Calculated properties

PET-MAD-S 1.6 (machine-learned potential) gives Ga₆Y₂As₇N (Amm2) (remark: doubtful: the cell and its end members may not have kept one structure) an energy of mixing ΔE_mix (reference states: YGa₃N₄ and YGa₃As₄, both in space group Pmm2) of 101.7 meV per atom.